Calculated properties

At the PET-OMAD-S (machine-learned potential) level, Hf2ZrTiO8 [Pmm2] (+1.5% uniaxial strain along [100]) shows an E(ε) − E(0) of 2.139 meV per atom and an axial stress under uniaxial loading (tensile positive) of 3.586 GPa.

According to PBE, SnSiO4 [Cmmm, No. 65] (under 6 GPa) has an effective mass of electrons of 0.27 m_e.

At the CHGNet 0.3.0 (machine-learned potential) level, CaB6 [Pm-3m] (on the lattice of BaB6) shows a lowest zone-centre optic mode frequency (negative when imaginary) of 95.72 cm^-1.

According to PBE, Ca2Mn3Ni9As7 [P-6, No. 174] has a net spin moment of 0.5 Bohr magnetons per atom.

At the PBE level, TiGeSiN4 [Pm, No. 6] shows an effective mass of electrons of 1.36 m_e.

According to PET-MAD-S 1.6 (machine-learned potential), Na2SeO [P-6m2, No. 187] (under 5 GPa) has a V/N of 17 Å³ per atom.

According to r²SCAN+D3(BJ), BiSbSTe2 [R3m, No. 160] has a V/N of 31 Å³ per atom.

According to WC, NbW [Cmmm] has a density of states within about 0.2 eV of the Fermi energy of 0.647 states/eV per atom and a Fermi velocity averaged over the Fermi surface of 7.278 10⁵ m/s.

At the PW91 level, NiSi [Fm-3m] shows a density of states within about 0.2 eV of the Fermi energy of 0.570 states/eV per atom and a Fermi velocity averaged over the Fermi surface of 8.113 10⁵ m/s.

At the PBEsol level, TaMo2 [P-3m1, No. 164] shows a V/N of 16 Å³ per atom.

According to r2SCAN, Pb2ZrTiO6 [P4/mmm] has a directional harmonic mean hole mass ⟨1/m_h*⟩⁻¹ of 0.471 m_e.

According to PBEsol, Al6P5As [P-4m2, No. 115] (under 1 GPa) has a lowest zone-centre optic mode frequency (negative when imaginary) of 75.79 cm^-1.

At the PBE level, Pb4S3Te [Cc] (P1 order with 42% unlike pairs) shows an E − E(C2/m ordering) of -0.288 meV per atom.

At the PET-OMat-S (machine-learned potential) level, InAlPSb [Pmm2, No. 25] (remark: without LO-TO splitting) shows an ω_max(Γ) of 352 cm^-1.

At the PBEsol level, CaPbZrHfO6 [I-4, No. 82] (in the SrPbZrHfO6 lattice) shows a calculated energy gap of 3.3 eV.

At the MACE-MPA-0 (machine-learned potential) level, Cd4ZnS3Te2 [I4mm, No. 107] shows a lowest zone-centre optic mode frequency (negative when imaginary) of -151.1 cm^-1.

At the PBE level, CdSiO3 [Cm, No. 8] (remark: doubtful: the result may have an error that comes from the set-up or the analysis) shows a first-shell ⟨d⟩ at the Si site of 1.841 Å.

According to PBE+U, TlNiFeF6 [C2/c, No. 15] has a heat of formation of -2.5 eV/atom.

According to PBE, GeSi5N8 [Pm, No. 6] ([010] axis strained uniaxially by -3%) has a V/N of 11 Å³ per atom.

According to PBE, Sn3Ge3N8 [P-6] (+2% biaxial strain in the (0001) plane) (remark: doubtful: the gap is so narrow that the bands may be inverted) has a directional harmonic mean hole mass ⟨1/m_h*⟩⁻¹ of 1.120 m_e.

At the MACE-MPA-0 (machine-learned potential) level, PtRu5 [P-3m1, No. 164] shows an incompressibility of 305 GPa.

According to PBEsol, CdZnSc4O8 [F-43m, No. 216] has a V/N of 12 Å³ per atom.

At the PET-OMat-S (machine-learned potential) level, Y2Sc4GaN7 [R3m, No. 160] shows a V/N of 12 Å³ per atom.

According to PBEsol, α-quartz SiO2 [P3_221, No. 154] (-2.4% equibiaxial strain in (0001)) has a lowest zone-centre optic mode frequency (negative when imaginary) of 129.8 cm^-1, an average ε_∞ of 2.545, a mean long-wavelength refractive index of 1.595 and a birefringence n_∥ − n_⊥ relative to the optic axis of 0.019. In the lab, unstrained SiO2 (quartz, P3121) shows a refractive index of 1.5 (rounded) and a size of the birefringence of 0.009 (amethyst quartz). In the lab, unstrained SiO2 (α-quartz, P3121) shows an electronic permittivity of 2.4.